Simulation summary

With DFT-PBEsol, we obtain for Ba$_{2}$Y$_{2}$AgAuSe$_{2}$Te$_{4}$ [Amm2] an incompressibility of 46 GPa.
Calculations on TaTi$_{5}$C$_{3}$N$_{3}$ [P4mm] with DFT (LDA) yield a ΔH$_{f}$ of -1.5 eV per atom.
Calculations on ScTiRe4 [F-43m] with DFT (r2SCAN) yield a lowest optical-branch frequency at the BZ center (negative for an imaginary mode) of 125.8 1/cm.
With DFT (LDA), we obtain for PtCuSb$_{2}$ [P$\bar{3}$m1] (with the lattice vectors of NiCuSb$_{2}$) a D(E) averaged from about 0.2 eV below to about 0.2 eV above E$_{F}$ of 0.334 states/eV per atom.
Calculations on In2C3N6 [C2/m] (on the lattice of Y2C3N6) with SCAN yield a calculated E$_{g}$^dir of 1.031 eV.
Calculations on Mg$_{2}$CdZnTe$_{4}$ [P$\bar{4}$m2] (+3% (110) biaxial strain, out-of-plane dimension fixed) with hybrid DFT (HSE06) yield a calculated E$_{g}$^dir of 2.101 eV.
Calculations on CsN2 [I4/mmm] (on the lattice of CsO2) with MS-PBEl yield a calculated energy band gap of 0.0 eV.
With DFT-PBEsol, we obtain for Rh2FeGa [P4/mmm] a volume of 13 Å^3/atom.